D019 Ti3In (space group P63/mmc) by r²SCAN => phonon-limited resistivity at 300 K 68.0 μΩ cm
Ag2 Ca3 Cu1 (space group Cmmm, no. 65) by PBEsol => formation energy -0.19 eV per atom
O1 Y4 (space group Pm-3m, no. 221) by r²SCAN (remark: doubtful) => density of states within about 0.2 eV of the Fermi level 1.267 states/eV per atom
Sr3CaN2F2 (space group R-3m) by PBEsol => shear modulus (Hill average) 40.66 GPa, Young's modulus (Hill average) 100.7 GPa, highest zone-centre vibration of the computed cell 468.5 cm⁻¹, Poisson's ratio (Hill average) 0.238, longitudinal speed of sound in a polycrystal 5.232 km/s, transverse speed of sound in a polycrystal 3.068 km/s
Co1 Mn1 (space group Pm-3m, no. 221), +1.2% equibiaxial strain in (110) by MACE-MPA-0 (machine-learned potential) => energy relative to the unstrained cell 3.932 meV/atom, mean in-plane stress, positive in tension 4.297 GPa
Ge2 Se3 (space group R-3, no. 148) by r2SCAN+rVV10 => density of states within about 0.2 eV of the Fermi level 0.391 states/eV per atom
Pt1 Ti1 Zn1 (space group P4/nmm, no. 129) by r²SCAN => resistivity times mean free path, ρλ (along c) 14.59 10⁻¹⁶ Ω m²
Li2SnSe3 (space group Imm2) by LDA (remark: doubtful) => hole mass (harmonic mean over directions) 1.100 m_e